{"formula": "cubic AlSb", "sg": "No. 216", "lab value": "band gap 1.58 eV (indirect)", "xc": "DFT-PBEsol", "calculated energy band gap [eV]": 1.1}
{"formula": "Ta3Mo5Si8", "sg": "Pmm2", "xc": "DFT-PBEsol", "calculated energy band gap [eV]": 0.0}
{"formula": "cubic Rb2AgSbCl6", "case": "+1.2% biaxial strain in the (111) plane", "xc": "PBE0@PBE", "calculated energy band gap [eV]": 2.9}
{"formula": "monoclinic Zr3Ti3WN7", "sg": "No. 8", "xc": "DFT (r2SCAN)", "calculated energy band gap [eV]": 0.0}
{"formula": "orthorhombic ordered Hf0.25Ti0.75Si2", "sg": "No. 21", "case": "+2% biaxial strain in the (001) plane", "xc": "DFT (r2SCAN)", "calculated energy band gap [eV]": 0.0}
{"formula": "cubic YHg", "sg": "No. 221", "case": "on the lattice of YZn", "xc": "LAK", "calculated energy band gap [eV]": 0.0}
{"formula": "LaCo2As2", "sg": "I4/mmm", "case": "+3% biaxial strain in the (001) plane, other dimensions held", "xc": "DFT-PBEsol", "calculated energy band gap [eV]": 0.0}
{"formula": "hexagonal GeSb4Te7", "sg": "P-3m1", "lab value": "GeSb4Te7 (amorphous): optical gap 0.5 eV (film, optical transmission)", "xc": "DFT (LDA)", "remark": "doubtful: the gap is so narrow that the bands may be crossed or inverted", "calculated energy band gap [eV]": 0.1}
{"formula": "orthorhombic NiSn", "sg": "No. 62", "xc": "BLYP", "calculated energy band gap [eV]": 0.0}
{"formula": "tetragonal ordered Hf0.5Zr0.5O2", "sg": "No. 115", "case": "-2% biaxial strain in the (001) plane", "xc": "GW (G0W0@PBE)", "calculated energy band gap [eV]": 6.0}
{"formula": "tetragonal ordered Sr0.5Ca0.5CuO2", "sg": "No. 123", "case": "+1% biaxial strain in the (001) plane", "xc": "DFT-PBEsol", "calculated energy band gap [eV]": 0.0}
{"formula": "rhombohedral Sb2SSeTe", "sg": "No. 160", "xc": "GW (G0W0@PBE)", "remark": "doubtful: the step to a band edge, which was taken from another method's bands, may not hold here", "calculated energy band gap [eV]": 0.3}